Computed values

Calculations on CuHf<sub>2</sub>Ni<sub>9</sub> [P4/mmm] with r²SCAN yield a mean Bader basin volume V<sub>Bader</sub> of Hf of 11.8 Å3, a mean Bader basin volume V<sub>Bader</sub> of Ni of 12.1 Å3 and a mean Bader basin volume V<sub>Bader</sub> of Cu of 10.8 Å3.
Calculations on Sr6RhPd [Amm2] with r2SCAN+rVV10 yield a mean Bader basin volume V<sub>Bader</sub> of Sr of 32.7 Å3, a mean Bader basin volume V<sub>Bader</sub> of Rh of 53.0 Å3 and a mean Bader basin volume V<sub>Bader</sub> of Pd of 51.6 Å3.
With r²SCAN, we obtain for Sc<sub>4</sub>YZn<sub>5</sub> [P4/mmm] a mean Bader basin volume V<sub>Bader</sub> of Y of 17.2 Å3, a mean Bader basin volume V<sub>Bader</sub> of Sc of 12.4 Å3 and a mean Bader basin volume V<sub>Bader</sub> of Zn of 25.2 Å3.
With r²SCAN, we obtain for Cu<sub>4</sub>S<sub>5</sub>Sn<sub>2</sub> [R-3m] a mean Bader basin volume V<sub>Bader</sub> of Cu of 13.2 Å3, a mean Bader basin volume V<sub>Bader</sub> of Sn of 20.3 Å3 and a mean Bader basin volume V<sub>Bader</sub> of S of 22.8 Å3.
With r²SCAN, we obtain for Tl3F4 [R-3m] a mean Bader basin volume V<sub>Bader</sub> of Tl of 31.0 Å3 and a mean Bader basin volume V<sub>Bader</sub> of F of 17.4 Å3.
Calculations on CuRh [R-3m] with r²SCAN yield a mean Bader basin volume V<sub>Bader</sub> of Rh of 14.6 Å3 and a mean Bader basin volume V<sub>Bader</sub> of Cu of 11.0 Å3.
Calculations on CrO<sub>4</sub>Sn [C2/m] with r2SCAN+U yield a mean Bader basin volume V<sub>Bader</sub> of Cr of 7.1 Å3, a mean Bader basin volume V<sub>Bader</sub> of Sn of 9.6 Å3 and a mean Bader basin volume V<sub>Bader</sub> of O of 12.1 Å3.
With r2SCAN+U, we obtain for Co<sub>2</sub>F<sub>3</sub>O [C2/m] a mean Bader basin volume V<sub>Bader</sub> of Co of 8.4 Å3, a mean Bader basin volume V<sub>Bader</sub> of O of 12.9 Å3 and a mean Bader basin volume V<sub>Bader</sub> of F of 12.0 Å3.
Calculations on NiP<sub>2</sub>Y [P4/nmm] with r²SCAN yield a mean Bader basin volume V<sub>Bader</sub> of Y of 14.3 Å3, a mean Bader basin volume V<sub>Bader</sub> of Ni of 11.2 Å3 and a mean Bader basin volume V<sub>Bader</sub> of P of 20.1 Å3.
With r2SCAN+rVV10, we obtain for AgI<sub>3</sub>KTl [P2<sub>1</sub>/m] a mean Bader basin volume V<sub>Bader</sub> of K of 21.9 Å3, a mean Bader basin volume V<sub>Bader</sub> of Tl of 32.9 Å3, a mean Bader basin volume V<sub>Bader</sub> of Ag of 22.7 Å3 and a mean Bader basin volume V<sub>Bader</sub> of I of 50.1 Å3.
Calculations on NH4(HF)4F [I41/a] with r2SCAN+rVV10 yield a mean Bader basin volume V<sub>Bader</sub> of N of 14.4 Å3, a mean Bader basin volume V<sub>Bader</sub> of H of 1.8 Å3 and a mean Bader basin volume V<sub>Bader</sub> of F of 17.3 Å3.
With r²SCAN, we obtain for Ba3Ir4Sn4 [I-43m] a mean Bader basin volume V<sub>Bader</sub> of Ba of 26.8 Å3, a mean Bader basin volume V<sub>Bader</sub> of Ir of 24.5 Å3 and a mean Bader basin volume V<sub>Bader</sub> of Sn of 25.5 Å3.
With r2SCAN+rVV10, we obtain for Ag<sub>2</sub>Se<sub>4</sub>Tl<sub>2</sub>U [C2/m] a mean Bader basin volume V<sub>Bader</sub> of Tl of 28.5 Å3, a mean Bader basin volume V<sub>Bader</sub> of Ag of 19.4 Å3, a mean Bader basin volume V<sub>Bader</sub> of U of 20.8 Å3 and a mean Bader basin volume V<sub>Bader</sub> of Se of 29.1 Å3.
Calculations on CaCr<sub>2</sub>InO<sub>8</sub> [I-4m2] with r2SCAN+U yield a mean Bader basin volume V<sub>Bader</sub> of Ca of 10.9 Å3, a mean Bader basin volume V<sub>Bader</sub> of In of 11.9 Å3, a mean Bader basin volume V<sub>Bader</sub> of Cr of 7.2 Å3 and a mean Bader basin volume V<sub>Bader</sub> of O of 14.7 Å3.
Calculations on CsInSn2F8 [P-1] with r²SCAN yield a mean Bader basin volume V<sub>Bader</sub> of Cs of 36.1 Å3, a mean Bader basin volume V<sub>Bader</sub> of In of 11.4 Å3, a mean Bader basin volume V<sub>Bader</sub> of Sn of 23.8 Å3 and a mean Bader basin volume V<sub>Bader</sub> of F of 16.1 Å3.
With r²SCAN, we obtain for Ag<sub>5</sub>Au<sub>12</sub>Ga<sub>2</sub> [C2/m] a mean Bader basin volume V<sub>Bader</sub> of Ag of 16.3 Å3, a mean Bader basin volume V<sub>Bader</sub> of Au of 19.2 Å3 and a mean Bader basin volume V<sub>Bader</sub> of Ga of 11.9 Å3.